Simulation summary

A Zn atom (bonded to 4 O and 1 H; to 5 O without the defect; 1.70 Å from the defect) at interstitial H (charge -1; as H on metal; nearest metals Ga at 1.7 Å, Zn at 1.7 Å, Zn at 2.8 Å, Ga at 3.1 Å and Zn at 3.2 Å) in InGaZnO4 (amorphous) was studied in LAK on r²SCAN geometries (remark: such values missed their lab check; a learned potential made the glass; usually not the lowest form at this charge), where its ⁶⁷Zn quadrupole coupling constant (C_Q) equals -20.6 MHz.